## elemental ruthenium (P6_3/mmc), (0001) cleavage through a layer of interstitial B, Γ_B = 3.95 nm⁻² (1 per 4 primitive 2D cells), cell charge q = 0, cut between atomic planes spaced by 2.13 Å, post-cleavage state with B on the geometry-optimized surface
r2SCAN results
B Bader charge: 0.06 e
minimum B-Ru distance: 2.012 Å
B height above the topmost host atom: 1.16 Å

## a-InGaZnO4 (cooling rate 3 K/ps), Zn atom (neighbours O at 2.00, 2.03, 2.05 and 2.23 Å; H at 1.79 Å; nearest metal In at 2.93 Å; 1.79 Å from the defect) at interstitial H (charge -1; as H on metal; nearest metals Zn at 1.8 Å, In at 1.9 Å, Zn at 2.5 Å, In at 3.4 Å and Zn at 3.5 Å)
r2SCAN ΔSCF results
remark: not checked against measurements; a learned potential made the glass; usually not the lowest form at this charge; includes a lasting rearrangement of the glass; without the cell's charged background, about 0.2 eV higher per unit of positive charge
Zn 2p XPS binding energy shift vs. the mean over Zn atoms in the defect-free film: 0.12 eV

## free-standing (001) slab of polar orthorhombic (Pca21) ZrO2 with 4 cation layers, polar c axis, 2 H2O adsorbed on each surface per 27 Å² cell, surfaces labeled by the as-cut polarization
r2SCAN on r2SCAN+rVV10 geometries results
remark: not checked against measurements; the film left that phase as it relaxed, and what it became depends on the search
surface excess energy per unit area relative to the parent crystal and gaseous H2O at 0 K, averaged over both sides: -0.205 J/m²
total energy referenced to the bulk monoclinic (P21/c) crystal and isolated H2O molecules at T = 0 K: -35.6 meV per cation

## Si substituting for Mo at the Σ3 (111)[1-10] symmetric tilt grain boundary in bcc Mo, one Si atom per 0.17 nm² of boundary, pulled along its normal at 0 K with the lateral lattice held, 30-site bicrystal 4.5 Å across at its narrowest with boundaries 14 Å apart, strain counted from the clean bicrystal's length, tension positive
PBEsol results
remark: not fully relaxed
normal stress under 14.25% tensile strain: 21.7 GPa
normal stress under 15% tensile strain: 18.8 GPa

## the gas-phase oxidative addition MoCl4 + H2 → MoH2Cl4
transition-state theory with Eckart tunneling on PW6B95-D3(BJ)//ωB97X-D3(BJ) results
remark: the same calculation in ωB97M-V missed its lab check on rates; part of the path wasn't followed, so the barrier may be higher; needs a change of spin, so may be far slower; may be far slower at low pressure
log10 of the high-pressure-limit rate constant (cm³ molecule⁻¹ s⁻¹) for the singlet pathway at 100 °C: -41.0
log10 of the high-pressure-limit rate constant (cm³ molecule⁻¹ s⁻¹) for the singlet pathway at 200 °C: -34.9
log10 of the high-pressure-limit rate constant (cm³ molecule⁻¹ s⁻¹) for the singlet pathway at 300 °C: -30.8
log10 of the high-pressure-limit rate constant (cm³ molecule⁻¹ s⁻¹) for the singlet pathway at 400 °C: -28.0

## diamond cubic Si (Fd-3m), Al on Si's site next to Ga on Si's site, charge -1, spin 1/2, about C3v symmetry, nucleus: Al with 3 Si at 2.41 Å and 1 Ga at 2.60 Å, part of the defect, 2.6 Å from the atom with the most spin
PBEsol on HSE06 geometries results
remark: the isotropic part lacks core polarization
²⁷Al isotropic hyperfine coupling constant: 51.4 MHz
axial part b of the aluminum-27 hyperfine interaction (A∥ = A_iso + 2b): 24.2 MHz

## am-HfO2 with 6.7 F per nm² of surface, ligand transfer F* + NbCl5 → Cl* + NbFCl4, which hands Cl to a top Hf atom (originally bonded to 5 F and 1 O), periodic surface cell, 1.19 nm² in area
r2SCAN+rVV10 results
remark: one patch of a glass that a learned potential made; the ligand ends on another atom; the surface is metastable, as it has a lower form
Cl-Hf distance in the product between the atoms that were meant to bond: 3.38 Å

## copper (Fm-3m), Ru impurity on the (111) surface, Ru adatom attached to the close-packed B-type step (triangular microfacet) of unreconstructed vicinal (332), terrace width 11.7 Å, one Ru per 7.6 Å of step
PBEsol results
height relative to the unrelaxed step edge: -0.17 Å
lateral distance from the unrelaxed step edge (positive towards the lower terrace): 2.05 Å
minimum Ru-Cu distance: 2.41 Å

## beta-Si3N4 (P63/m), B on Si's site next to interstitial H, net spin 1 μB at charge -1 and 0 μB at charge -2, in a metastable form at charge -2
r2SCAN results
remark: one charge is never the lowest (negative U); it has rearranged away from the named sites; the pair isn't bound at some charges; this method missed its lab check
transition level ε(1-/2-) measured from the VBM: 2.66 eV
transition level ε(1-/2-) measured down from the CBM: 2.33 eV

## vacuum-separated Hf0.5Zr0.5O2 (001) slab containing 5 cation layers and constructed from the monoclinic structure (space group P21/c), clean surfaces, Hf and Zr occupying alternate lattice planes
r2SCAN on r2SCAN+rVV10 geometries results
remark: not checked against measurements
surface energy γ (mean of both faces): 1.7 J/m²
energy measured from that of the bulk P21/c monoclinic structure: 552.4 meV per cation
energy of the parent bulk crystal relative to the bulk monoclinic (P21/c) phase: 0.3 meV per cation
abs. face-to-face vacuum-level offset: 0.06 eV

## dissociative electron capture by gaseous MoF5Cl to give MoF5⁻ and atomic chlorine
PBE0-D3(BJ)//ωB97X-D3(BJ) results
remark: not checked against measurements
0 K thermochemical threshold energy: -1.14 eV

## gas-phase dissociative ionization e⁻ + ScCl2(OiPr) → ScCl(OiPr) + Cl⁺ + 2 e⁻
ωB97M-V//ωB97X-D3(BJ) results
remark: not checked against measurements
0 K thermochemical threshold energy: 18.23 eV